cubic VO<sub>2</sub> (Fm-3m)
functional: GGA-PBEsol
density of states within about 0.2 eV of the Fermi energy: 0.668 states/eV per atom
average Fermi velocity: 1.457 10⁵ m/s
electron spin polarization in an energy window around E<sub>F</sub>: 100 %
maximum local spin moment: 1.091 Bohr magnetons

orthorhombic YC (Cmcm)
functional: r2SCAN+SOC
density of states within about 0.2 eV of the Fermi energy: 0.431 states/eV per atom
average Fermi velocity: 4.930 10⁵ m/s

monoclinic Cr<sub>2</sub>NbSe<sub>5</sub>S (Cm), +1% strain applied along the [010] axis
functional: rev-vdW-DF2
density of states within about 0.2 eV of the Fermi energy: 0.448 states/eV per atom
electron spin polarization in an energy window around E<sub>F</sub>: 29.44 %
maximum local spin moment: 2.507 Bohr magnetons
strain energy per atom: 0.490 meV per atom
uniaxial stress σ (positive in tension): 1.013 GPa

tetragonal Nb<sub>4</sub>Ti (I4/m)
functional: GGA-PBEsol
density of states within about 0.2 eV of the Fermi energy: 1.573 states/eV per atom

CdSe (Fm-3m), +0.75% uniaxial strain along [001]
functional: GGA-PBEsol
density of states within about 0.2 eV of the Fermi energy: 0.309 states/eV per atom
average Fermi velocity: 4.231 10⁵ m/s
strain energy per atom: 0.300 meV per atom
uniaxial stress σ (positive in tension): 0.693 GPa

tetragonal Li<sub>3</sub>Ag<sub>5</sub> (P4/mmm), +1% isotropic strain within the (110) plane
functional: v2-sregTM
density of states within about 0.2 eV of the Fermi energy: 0.343 states/eV per atom

rhombohedral CrCoCl<sub>6</sub> (R-3)
functional: SCAN
density of states within about 0.2 eV of the Fermi energy: 0.596 states/eV per atom
electron spin polarization in an energy window around E<sub>F</sub>: -90.95 %
maximum local spin moment: 2.714 Bohr magnetons

orthorhombic ZnMg<sub>5</sub> (Amm2), +2% isotropic strain within the (100) plane
functional: HSE
density of states within about 0.2 eV of the Fermi energy: 0.322 states/eV per atom
strain energy per atom: 4.593 meV per atom
average in-plane stress (tensile positive): 1.571 GPa

CsCl-type CaHg (Pm-3m)
functional: HSE
density of states within about 0.2 eV of the Fermi energy: 0.526 states/eV per atom
average Fermi velocity: 8.944 10⁵ m/s
G<sub>Hill</sub>: 25.82 GPa
E<sub>Hill</sub>: 63.15 GPa
elastic stiffness constant C<sub>11</sub>: 64.22 GPa
elastic stiffness constant C<sub>12</sub>: 24.87 GPa

rhombohedral Ga<sub>2</sub>Au<sub>2</sub>Ni<sub>3</sub> (R-3m)
functional: GGA-PBEsol
density of states within about 0.2 eV of the Fermi energy: 0.558 states/eV per atom
G<sub>Hill</sub>: 40.12 GPa
E<sub>Hill</sub>: 111.2 GPa
Poisson's ratio (Hill): 0.386
polycrystalline longitudinal sound velocity: 4.194 km/s
polycrystalline shear wave velocity: 1.806 km/s

MoCl3 (Pm-3m), at 1 GPa
functional: GGA-PBEsol
density of states within about 0.2 eV of the Fermi energy: 1.124 states/eV per atom
average Fermi velocity: 4.079 10⁵ m/s

V6RuCo (Pm-3), +1% uniaxial strain along [001], other dimensions held
functional: r²SCAN
density of states within about 0.2 eV of the Fermi energy: 0.778 states/eV per atom
strain energy per atom: 1.587 meV per atom
uniaxial stress σ (positive in tension): 4.125 GPa

orthorhombic Sc<sub>4</sub>P<sub>3</sub>S (Cmmm), -0.8% isotropic strain within the (100) plane
functional: TM
density of states within about 0.2 eV of the Fermi energy: 0.213 states/eV per atom

tetragonal Zn<sub>3</sub>Ni<sub>2</sub>Nb (P4/mmm)
functional: GGA-PBEsol
density of states within about 0.2 eV of the Fermi energy: 0.464 states/eV per atom
G<sub>Hill</sub>: 60.65 GPa
E<sub>Hill</sub>: 162.3 GPa
elastic stiffness constant C<sub>11</sub>: 230.5 GPa
elastic stiffness constant C<sub>12</sub>: 122.4 GPa
elastic stiffness constant C<sub>13</sub>: 155.5 GPa

tetragonal Al<sub>4</sub>Co<sub>3</sub>Pt (P4/mmm)
functional: MVS
density of states within about 0.2 eV of the Fermi energy: 0.330 states/eV per atom

CoIn8 (P-62m), +1.5% biaxial strain in the (0001) plane
functional: MS-B86bl
density of states within about 0.2 eV of the Fermi energy: 0.436 states/eV per atom

orthorhombic Ni<sub>5</sub>Si (Cmmm), +0.8% isotropic strain within the (001) plane
functional: r²SCAN
density of states within about 0.2 eV of the Fermi energy: 0.818 states/eV per atom
electron spin polarization in an energy window around E<sub>F</sub>: -51.55 %
maximum local spin moment: 0.416 Bohr magnetons

rhombohedral AlGa<sub>2</sub>Ni<sub>4</sub>Lu (R-3m), +0.5% isotropic strain within the (10-10) plane
functional: WC
density of states within about 0.2 eV of the Fermi energy: 0.477 states/eV per atom

Cu7PtIn (Imm2)
functional: r²SCAN
density of states within about 0.2 eV of the Fermi energy: 0.304 states/eV per atom

trigonal Sb<sub>2</sub>Au<sub>2</sub>Sn (P3m1)
functional: r²SCAN
density of states within about 0.2 eV of the Fermi energy: 0.427 states/eV per atom

tetragonal Mn<sub>4</sub>WTi<sub>5</sub> (P4/mmm), at a pressure of 12 GPa
functional: LDA
density of states within about 0.2 eV of the Fermi energy: 1.060 states/eV per atom

hexagonal SnInCu<sub>6</sub> (P-6m2), fixed Ag<sub>6</sub>InSn cell
functional: r²SCAN
density of states within about 0.2 eV of the Fermi energy: 0.360 states/eV per atom

tetragonal PdTi (P4/mmm)
functional: r²SCAN
density of states within about 0.2 eV of the Fermi energy: 1.244 states/eV per atom
average Fermi velocity: 3.678 10⁵ m/s

orthorhombic MoTi<sub>4</sub>Si<sub>3</sub> (Cmmm), at a pressure of 8 GPa
functional: r²SCAN
density of states within about 0.2 eV of the Fermi energy: 0.788 states/eV per atom

cubic ZnS (Pm-3m)
functional: mBEEF
density of states within about 0.2 eV of the Fermi energy: 0.545 states/eV per atom
average Fermi velocity: 5.361 10⁵ m/s

D019 Co<sub>3</sub>Mo (P6<sub>3</sub>/mmc)
functional: PBEsol+SOC
density of states within about 0.2 eV of the Fermi energy: 0.803 states/eV per atom
maximum local spin moment: 0.338 Bohr magnetons
largest magnitude of the atomic orbital moment μ<sub>L</sub>: 0.011 Bohr magnetons

TaMnPt6 (P4/mmm)
functional: TM
density of states within about 0.2 eV of the Fermi energy: 0.487 states/eV per atom
electron spin polarization in an energy window around E<sub>F</sub>: 16.85 %
maximum local spin moment: 4.004 Bohr magnetons

cubic AlPdTcTi (F-43m)
functional: WC
density of states within about 0.2 eV of the Fermi energy: 0.111 states/eV per atom

tetragonal Cu<sub>3</sub>Pd<sub>5</sub> (P4/mmm), applied [100]–[001] shear of +2.25%
functional: rVV10
density of states within about 0.2 eV of the Fermi energy: 1.091 states/eV per atom

orthorhombic Sc<sub>4</sub>C (Cmce), fixed Sc<sub>4</sub>O cell
functional: r²SCAN
density of states within about 0.2 eV of the Fermi energy: 1.483 states/eV per atom

tetragonal Pd<sub>8</sub>NbTi (P4/m)
functional: HSE
density of states within about 0.2 eV of the Fermi energy: 0.622 states/eV per atom

hexagonal ZnMg<sub>7</sub> (P-6m2), uniaxially strained by +1% along [1-100], zero transverse strain
functional: HSE
remark: doubtful
density of states within about 0.2 eV of the Fermi energy: 0.325 states/eV per atom